Computed values

crystal, case, method, remark, result
an isolated pair of neutral Ti and Ru atoms, "lowest electronic state found, relative to the separate atoms", scalar-relativistic PBE0, not checked against measurements, pair potential V(r) at r = 1.2 Å 29.70 eV; pair potential V(r) at r = 1.3 Å 14.36 eV; pair potential V(r) at r = 1.4 Å 5.235 eV; pair potential V(r) at r = 1.5 Å 0.069 eV; pair potential V(r) at r = 1.6 Å -2.632 eV
"Kr–Pd pair (neutral atoms, isolated)", "lowest electronic state found, relative to the separated-atom limit", scalar-relativistic LDA, not checked against measurements, pair potential V(r) at r = 0.7 Å 804.4 eV; pair potential V(r) at r = 0.8 Å 495.0 eV; pair potential V(r) at r = 0.9 Å 302.5 eV; pair potential V(r) at r = 1 Å 184.8 eV; pair potential V(r) at r = 1.1 Å 114.4 eV; pair potential V(r) at r = 1.2 Å 71.85 eV
"S–In pair (neutral atoms, isolated)", "lowest electronic state found, relative to the separated-atom limit", scalar-relativistic CCSD(T), not checked against measurements, pair potential V(r) at r = 0.7 Å 510.3 eV; pair potential V(r) at r = 0.8 Å 304.7 eV; pair potential V(r) at r = 0.9 Å 186.2 eV; pair potential V(r) at r = 1 Å 117.7 eV; pair potential V(r) at r = 1.1 Å 76.41 eV; pair potential V(r) at r = 1.2 Å 50.22 eV
"Si–Sr pair (neutral atoms, isolated)", "lowest electronic state found, relative to the separated-atom limit", scalar-relativistic ωB97M-V, not checked against measurements, pair potential V(r) at r = 0.5 Å 1091.9 eV; pair potential V(r) at r = 0.6 Å 614.3 eV; pair potential V(r) at r = 0.7 Å 374.0 eV; pair potential V(r) at r = 0.8 Å 244.8 eV; pair potential V(r) at r = 0.9 Å 167.3 eV; pair potential V(r) at r = 1 Å 115.4 eV
"Mn–Re pair (neutral atoms, isolated)", "lowest electronic state found, relative to the separated-atom limit", scalar-relativistic r2SCAN, "not checked against measurements; lacks spin-orbit coupling, which matters here", pair potential V(r) at r = 1.6 Å 2.619 eV; pair potential V(r) at r = 1.8 Å 0.061 eV; pair potential V(r) at r = 2 Å -0.608 eV; pair potential V(r) at r = 2.2 Å -1.038 eV
"Al–W pair (neutral atoms, isolated)", "lowest electronic state found, relative to the separated-atom limit", scalar-relativistic MP2, not checked against measurements, pair potential V(r) at r = 0.25 Å 9076.8 eV; pair potential V(r) at r = 0.3 Å 5763.6 eV; pair potential V(r) at r = 0.6 Å 757.8 eV; pair potential V(r) at r = 0.7 Å 445.0 eV; pair potential V(r) at r = 0.8 Å 278.5 eV
an isolated pair of neutral Kr and Pt atoms, "lowest electronic state found, relative to the separate atoms", scalar-relativistic CCSD(T), not checked against measurements, pair potential V(r) at r = 0.5 Å 3304.3 eV; pair potential V(r) at r = 0.6 Å 1749.5 eV; pair potential V(r) at r = 0.7 Å 1006.0 eV; pair potential V(r) at r = 0.8 Å 608.3 eV; pair potential V(r) at r = 0.9 Å 373.6 eV; pair potential V(r) at r = 1 Å 230.9 eV
"Mo–Os pair (neutral atoms, isolated)", "lowest electronic state found, relative to the separated-atom limit", scalar-relativistic PBE0, not checked against measurements, pair potential V(r) at r = 0.35 Å 10654.3 eV; pair potential V(r) at r = 0.4 Å 7304.5 eV; pair potential V(r) at r = 0.45 Å 5094.6 eV; pair potential V(r) at r = 0.5 Å 3593.9 eV; pair potential V(r) at r = 0.6 Å 1922.2 eV; pair potential V(r) at r = 0.7 Å 1102.0 eV
"B–Ne pair (neutral atoms, isolated)", "lowest electronic state found, relative to the separated-atom limit", scalar-relativistic r2SCAN, not checked against measurements, pair potential V(r) at r = 0.6 Å 87.49 eV; pair potential V(r) at r = 0.7 Å 48.69 eV; pair potential V(r) at r = 0.8 Å 27.80 eV; pair potential V(r) at r = 0.9 Å 16.43 eV; pair potential V(r) at r = 1 Å 10.14 eV; pair potential V(r) at r = 1.1 Å 6.580 eV
"Na–Bi pair (neutral atoms, isolated)", "lowest electronic state found, relative to the separated-atom limit", scalar-relativistic LDA, not checked against measurements, pair potential V(r) at r = 0.6 Å 778.6 eV; pair potential V(r) at r = 0.7 Å 466.0 eV; pair potential V(r) at r = 0.8 Å 293.0 eV
"F–Mo pair (neutral atoms, isolated)", "lowest electronic state found, relative to the separated-atom limit", scalar-relativistic MP2, not checked against measurements, pair potential V(r) at r = 0.7 Å 233.7 eV; pair potential V(r) at r = 0.8 Å 131.6 eV; pair potential V(r) at r = 0.9 Å 76.41 eV; pair potential V(r) at r = 1 Å 45.20 eV; pair potential V(r) at r = 1.1 Å 26.38 eV; pair potential V(r) at r = 1.2 Å 14.37 eV
isolated Br⁰–Br⁰ atom pair, "lowest electronic state found, relative to the separated-atom limit", scalar-relativistic LDA, not checked against measurements, pair potential V(r) at r = 0.3 Å 7881.7 eV; pair potential V(r) at r = 0.35 Å 5305.6 eV; pair potential V(r) at r = 0.4 Å 3699.5 eV; pair potential V(r) at r = 0.45 Å 2634.1 eV; pair potential V(r) at r = 0.5 Å 1938.8 eV; pair potential V(r) at r = 0.6 Å 1090.7 eV